DFT results

compound, symmetry, case, functional, remark, result
TiSi, Pnma, Nb on Si's site, r2SCAN meta-GGA, -, Bader charge of Nb -0.25 e; magnetic moment of Nb 0 μB; relaxation volume 9.6 Å³; shortest Nb-Ti distance 2.53 Å; shortest Nb-Si distance 2.58 Å
Ti2CN, "I41/amd, no. 141", "migration of the Nb_Ti–V_Ti pair, an ordered alloy", r2SCAN meta-GGA, -, Bader charge of Nb (in the lowest state) 2.00 e; magnetic moment of Nb (in the lowest state) 0 μB; relaxation volume (in the lowest state) 0.8 Å³; shortest Nb-N distance (in the lowest state) 2.10 Å; shortest Nb-C distance (in the lowest state) 2.12 Å
Nb atom dissolved interstitially in amorphous Ru72B28, -, "relaxed from the largest voids, mean over sites", r2SCAN meta-GGA, a learned potential made the glass, Bader charge of Nb (at rest) 1.43 e; Bader volume of Nb (at rest) 12.1 Å³; magnetic moment of Nb (at rest) 0 μB; distance from Nb to its nearest atom (at rest) 2.46 Å